Computed values

Compound  Space group  Case  Functional  Remark  Result
ordered Hf$_{0.5}$Zr$_{0.5}$O$_2$  Pc, no. 7  V$_{\mathrm{O}}$–Mg$_{\mathrm{Hf}}$, polar orthorhombic phase, Hf and Zr in alternate (001) planes, charge 0, on the O site with 2 Hf at 2.04 to 2.13 Å and 1 Zr at 2.17 Å, atom: O with 2 Zr at 2.09 to 2.22 Å, 1 Mg at 2.12 Å and 1 Hf at 2.15 Å, 2.1 Å from the defect  r²SCAN ΔSCF  such values missed their lab check  ΔE$_B$(O 1s) relative to the same site in the perfect lattice -0.44 eV; ΔE$_B$(O 1s) relative to the perfect-crystal O site average -0.22 eV; initial-state contribution to the O 1s core-level shift relative to the same site in the perfect crystal -0.51 eV; final-state relaxation contribution to the O 1s BE shift from the perfect-lattice value at the same site 0.07 eV
polar o-HfO$_2$ with 6.25% of the cations replaced by Te  -  zero stress, single Hf$_{30}$Te$_2$O$_{64}$ SQS, lowest-energy unconstrained switching path found, 32 f.u. reversed  r2SCAN  not checked against measurements  polarisation switching barrier 58.5 meV per formula unit
non-crystalline TiO$_2$ with 4.1 surface OH groups per square nanometer  -  reaction Mo(MeCp)(CO)2(NO) → Mo(MeCp)(CO)(NO)* + CO (Mo(MeCp)(CO)2(NO) = dicarbonyl(methylcyclopentadienyl)(nitrosyl)molybdenum), slab cell with a surface area of 1.46 nm²  optB88-vdW//r²SCAN+rVV10  r2SCAN+rVV10 missed its lab check on barriers; one patch of a glass that a learned potential made  reaction barrier from the adsorbed state 1.42 eV; transition-state level, with the zero of energy at the separated reactants 0.30 eV
aminated m-HfO$_2$(001) (3.8 μ-NH$_2$ and 3.8 μ-OH per nm²)  -  aniline adsorbed, 1.06 nm² surface unit cell, gas-phase pressure of 10 Pa  transition-state theory on r²SCAN+rVV10  not checked against measurements; the slab has a lower form  log10 of the fractional coverage of physisorbed or chemisorbed intact molecules in equilibrium with the gas at 250 °C, not counting reactions -4.8
diamond cubic Si  Fd-3m, no. 227  Zn$_{\mathrm{Si}}$–Zn$_{\mathrm{Si}}$, charge 0, spin 1, about D3d symmetry, nucleus: Si with 4 Si at 2.36 Å, 3.83 Å from the atom with the most spin, mean of 6 alike  r²SCAN on HSE06 geometries  the ground state is unsure; probably depends on the cell's size; the isotropic part lacks core polarization  isotropic HFCC of ²⁹Si -2.77 MHz; ²⁹Si anisotropic HFCC A$_{aniso}$ (A∥ = A$_{iso}$ + 2A_aniso) -1.10 MHz
gas-phase dissociative ionization e⁻ + HfF4(PMe3) → HfF3(PMe3) + F⁺ + 2 e⁻  -  -  PBE0-D3(BJ)//ωB97X-D3(BJ)  not checked against measurements  E$_{th}$ (thermochemical, 0 K) 24.21 eV
MgO  Fm-3m  Ge on Mg's site, charge +2, atom: Mg with 6 O at 2.05 to 2.33 Å, 4.3 Å from the defect  r2SCAN  -  ground-state Bader charge of Mg 1.68 e; change in Mg Bader charge relative to the perfect crystal 0.01 e
one Li adatom on free-standing monolayer 1H-MoS$_2$ with a pore made by emptying the three S columns around one ring  -  -  RPBE on r²SCAN+rVV10 geometries  not checked against measurements  penetration barrier through the sheet from the landing site 2.73 eV
protonation of adsorbed acac by NH$_3$* to form Hacac* and NH$_2$* on Ru(0001)  -  Hacac: acetylacetone (enol), acac: acetylacetonate  rev-vdW-DF2  not checked against measurements  energy change of the surface reaction, each species adsorbed on its own 0.41 eV
Pca2₁ Hf$_{0.5}$Zr$_{0.5}$O$_2$ with 6.25% Ta on cation sites and 3.12% N on anion sites  -  zero external stress, single Hf$_{15}$Zr$_{15}$Ta$_2$O$_{62}$N$_2$ SQS cell, concerted ferroelectric switching by O migration across the cation layers via Pbcm  r²SCAN+rVV10  this method missed its lab check; real films switch at far lower fields  intrinsic coercive field from the maximum slope of the switching path, forward 16.1 MV/cm; intrinsic coercive field from max. dE/dP along the path, backward switching 16.0 MV/cm
Y-doped, O-deficient Pca2_1 ZrO$_2$ with Y on 6.25% of cation sites and O vacancies on 1.56% (charge-compensating) plus 3.12% (uncompensated) of the O sites  -  fully relaxed at zero stress, one Zr$_{30}$Y$_2$O$_{61}$ special quasirandom structure, uniform switching path that exchanges the polar and spacer layers  LDA  not checked against measurements; an electronic state is unsure  energy of the polarization-reversed state with respect to the starting state, for a fixed dopant arrangement 10.2 meV per formula unit; spontaneous polarisation along c, taken as half the switched charge 53.6 μC/cm²
5-layer stack of MoS2 in AbA BcB AbA BcB CaC stacking  -  site letters run upward through the stack, cations lowercase and anions uppercase  LDA  not checked against measurements  Δz between the facing atomic planes of layers 1 and 2 (bottom layer = 1) 2.889 angstrom; Δz between the facing atomic planes of layers 2 and 3 (bottom layer = 1) 2.900 angstrom; Δz between the facing atomic planes of layers 3 and 4 (bottom layer = 1) 2.900 angstrom; Δz between the facing atomic planes of layers 4 and 5 (bottom layer = 1) 2.890 angstrom
amorphous In-Ga-Zn oxide (In:Ga:Zn = 5:1:6)  -  O atom (bonded to 2 In, 1 Ga and 1 Zn; to 1 In, 1 Ga and 2 Zn without the defect; 4.00 Å from the defect) at interstitial H (charge -1; as a hydroxyl; nearest metals Zn at 2.4 Å, Zn at 2.5 Å, Zn at 2.5 Å, Ga at 2.7 Å and In at 2.8 Å)  r2SCAN  not checked against measurements; a learned potential made the glass; it may ionize in a larger cell; metals trap two of the electrons, and in HSE06 such forms are almost never as stable as charge +1; includes a lasting rearrangement of the glass; without the cell's charged background, about 0.2 eV higher per unit of positive charge; with the core hole its sign may differ  initial-state O 1s core-level shift (CLS) from the mean O binding energy in the defect-free film -0.01 eV; initial-state O 1s core-level binding energy shift relative to the same atom in the defect-free structure -0.02 eV
protonation of adsorbed acac by H$_2$O* to form Hacac* and OH* on Ni(111)  -  Hacac: acetylacetone (enol), acac: acetylacetonate  optB88-vdW//rev-vdW-DF2  not checked against measurements  energy change of the surface reaction, each species adsorbed on its own 0.00 eV
N-for-O substitution in amorphous In-Zn oxide with 5 In to every 1 Zn  -  0 charge state, N coordinated to one Zn at 1.93 Å and two In at 2.15 and 2.21 Å  r2SCAN  a learned potential made the glass  atoms-in-molecules (AIM) charge on that nitrogen atom -1.12 e
dissociation of TaF$_3$(NH$_2$)⁻ into TaF$_2$(NH$_2$)⁻ and F in the gas phase  -  -  ωB97M-V//ωB97X-D3(BJ)  not checked against measurements  D(0 K) 6.68 eV
a-Al$_3$O$_3$N  -  one He atom, guest in the ring of 5 Al, 1 N and 4 O forming one cell's bottleneck, centered 0.96 Å from the nearest atom of the guest-free glass, with a closest He–Al contact of 2.10 Å  transition-state theory on r²SCAN+rVV10  not checked against measurements; a learned potential made the glass; bonds of the glass change; uncertain by an order of magnitude or more; a real film may be far more permeable  log_10 of the 25 °C dilute-gas permeability through that cell, expressed in mol s⁻¹ m⁻¹ Pa⁻¹ -38.5; log_10 of the 200 °C dilute-gas permeability through that cell, expressed in mol s⁻¹ m⁻¹ Pa⁻¹ -29.2; log_10 of the 400 °C dilute-gas permeability through that cell, expressed in mol s⁻¹ m⁻¹ Pa⁻¹ -24.5
amorphous InGaZnO4 of low density (5.24 g/cm³)  -  Zn atom (bonded to 5 O; to 4 O without the defect; 2.89 Å from the defect) at interstitial H (charge +1; as a hydroxyl; nearest metals Ga at 2.5 Å, Zn at 2.5 Å, Zn at 2.9 Å, In at 3.1 Å and In at 3.4 Å)  r2SCAN  such values missed their lab check; a learned potential made the glass  zinc-67 quadrupolar coupling C_Q 17.7 MHz; asymmetry parameter of the nuclear quadrupole interaction 0.56
Si atom adsorbed on Ir(111) at a Si precoverage of 7.8 nm⁻²  -  lateral cell area: 1.03 nm²  r²SCAN+rVV10//rev-vdW-DF2  the same calculation in rev-vdW-DF2 missed its lab check on clean surfaces  formation energy w.r.t. SiH$_4$(g) + H$_2$(g) -0.76 eV; weakening of adsorption relative to the clean surface (positive if weaker) 0.94 eV
Ta$_6$Zn$_7$  R-3m, no. 166  -  rev-vdW-DF2  not checked against measurements  Gibbs free energy of formation at 200 °C (harmonic approximation) -0.051 eV atom⁻¹; Gibbs free energy of formation at 300 °C (harmonic approximation) -0.043 eV atom⁻¹; Gibbs free energy of formation at 400 °C (harmonic approximation) -0.035 eV atom⁻¹
non-crystalline SiO$_2$ with 4.1 surface OH groups per square nanometer  -  reaction BuCCH → C6H9* + H* (by C-H scission, opening one of the surface's Si-O bonds; BuCCH = 1-hexyne), slab cell with a surface area of 1.45 nm²  rev-vdW-DF2//r²SCAN+rVV10  r2SCAN+rVV10 missed its lab check on barriers; a higher saddle may lie on the way; one patch of a glass that a learned potential made; the slab has a lower form  reaction barrier from the adsorbed state 2.17 eV; transition-state level, with the zero of energy at the separated reactants 1.28 eV
Pt at the Σ5 (310)[001] symmetric tilt grain boundary in bcc Mo  -  substituting for Mo 1.2 Å from the boundary plane, one solute atom per 0.78 nm²  r2SCAN  this method missed its lab check  energy change on moving the solute from a substitutional site in bulk Mo to the segregation site -0.91 eV
AlN (wurtzite), Mg content 16.7% and Ta content 8.33% of cation sites  -  biaxially strained (-2%) (0001) film, single Al$_{36}$Mg$_8$Ta$_4$N$_{48}$ SQS, coherent polarization reversal through the layered hexagonal phase  r2SCAN  not checked against measurements  polarisation switching barrier 480.4 meV per formula unit; energy of the polarization-reversed state with respect to the starting state, for a fixed dopant arrangement 6.5 meV per formula unit; spontaneous polarisation along c, taken as half the switched charge 137.2 μC/cm²
gas-phase dissociative electron attachment e⁻ + GaH2Me → GaH2 + CH3⁻  -  -  CCSD(T)//ωB97X-D3(BJ)  not checked against measurements  E$_{th}$ (thermochemical, 0 K) 3.18 eV